GGA-PBEsol gives chalcopyrite CGSe(110) surface in I-42d (7.9 Å film) an electron affinity of 4.03 eV. Measurements on CuGaSe2 (I-42d) find an electron affinity of 4 eV.
GGA-PBE predicts that the (11-20) surface of Si2GeSn in R3m (8.2 Å film, hydrogen-capped) has an electron affinity of 3.48 eV.
r2SCAN+rVV10 predicts that monoclinic zirconium oxide(010) surface (5.2 Å film) has an electron affinity of 1.39 eV. As measured, ZrO2 (phase not stated) has an electron affinity of 2.07 eV.
LDA gives a neutral Te-site vacancy (VTe) (next to 3 Sb) in a sheet of SbInSeTe2 (35-atom cell) (remark: doubtful) an electron affinity of 4.63 eV.
GGA-PBEsol gives Cd2Hg2ZnS5(100) surface in Imm2 (8.1 Å film) an electron affinity of 4.55 eV.
r²SCAN gives a (010) slab of Ta2O5 (tantalum(V) oxide) in Cmmm (19.5 Å film) an electron affinity of 4.53 eV. When Ta2O5 (phase not stated) is measured, the electron affinity is 3.3 eV.
LAK gives the (11-20) surface of GaAlN2 in P3m1 (9.5 Å film) an electron affinity of 3.30 eV.
GGA-PBE gives a (001) slab of YNbO4 (yttrium orthoniobate) in P2/c (5.3 Å film) an electron affinity of 2.97 eV.
GGA-PBEsol gives CdSnSb2(11-20) surface in R3m (9.4 Å film) an electron affinity of 4.37 eV.
HSE06@PBE gives Pb7S6Se(100) surface in C2/m (8.6 Å film) an electron affinity of 3.81 eV.
LAK predicts that wurtzite zinc(II) sulfide(10-10) surface (6.7 Å film) has an electron affinity of 3.31 eV. In the lab, ZnS (zincblende, F-43m) shows an electron affinity of 3.9 eV.
PBE+D3(BJ) gives a sheet of Bi2Sb2STe5 in Pm (2 layers) (remark: doubtful) an electron affinity of 4.72 eV.